Calculated properties

We ran r²SCAN on a rhombohedral In3Ga2As4Sb(11-20) slab (space group R3m) (6.4 Å thin film) and found that its VBM depth below vacuum is 5.15 eV.
We ran r²SCAN on the point defect Va_O⁰ in orthorhombic SrScPO (space group Pmc2_1) (32-atom cell, chemical potentials of the pure elements) and found that its ΔEf is 7.03 eV.
When tetragonal SrMgZnGa2 (space group I-4m2) is calculated with PET-OMAD-S (machine-learned potential), the elastic stiffness constant C44 is 37.27 GPa and the ν_VRH is 0.248.
When SnGeSi6 (space group Pmm2) is calculated with r²SCAN, the cell parameter a is 3.957 Å, the b-axis lattice constant is 3.961 Å and the c is 11.25 Å.
We ran HLE17 on an orthorhombic CrCoP(010) slab (space group Pnma) (7.0 Å thin film) and found that its net magnetic moment μ is 1.43 μB/atom.
When the point defect Hf_Fe⁰ in cubic HfFe4Pd (space group F-43m) (24-atom cell, chemical potentials of the pure elements) is calculated with MACE-MPA-0 (machine-learned potential), the ΔEf is 0.83 eV.
We ran MS-B86bl on Al substituting for Sb (site 2 of 2) in hexagonal GeSb4Te7 (space group P-3m1) (1 in 16) (remark: doubtful: it includes the strain energy of another functional's geometry) and found that its ΔE_sub is -0.59 eV.
When the point defect Sb_Bi (site 1 of 2) in rhombohedral NaScBi2O6 (space group R3) (sublattice concentration 1/8) is calculated with r²SCAN, the cell parameter a is 5.571 Å, the c is 15.50 Å, the average bond length at the dopant site (6 nearest neighbors) is 2.016 Å and the relative variation of the volume per atom is -1.034 %.
We ran M08-HX on triclinic Ag2B2SSe3 (space group P1) and found that its 50th-percentile optical transition energy is 8.378 eV.
When a rhombohedral Ge5SSe3Te(11-20) slab (space group R3m) (5.9 Å thin film) is calculated with HSE06, the mean distance to the closest neighbouring atom is 2.444 Å, the slab thickness d between the centres of the outermost atoms is 4.150 Å and the minimum distance between any two atoms is 2.188 Å.
When the point defect Va_Te⁰ (site 2 of 4) in trigonal HfSnS2Te2 (space group P3m1) (36-atom cell, chemical potentials of the pure elements) is calculated with LDA (remark: doubtful: it includes the strain energy of another functional's geometry), the ΔEf is 2.74 eV.
When the point defect Sc_Pd⁰ in cubic Sc2PdAg (space group Fm-3m) (32-atom cell, chemical potentials of the pure elements) is calculated with optB88-vdW (remark: doubtful: it includes the strain energy of another functional's geometry), the ΔEf is 2.44 eV.